Simulation summary

MgSc$_{4}$Ag intermetallic (P4/mmm) / hybrid DFT (HSE06) / calculated VBM–CBM gap 0.0 eV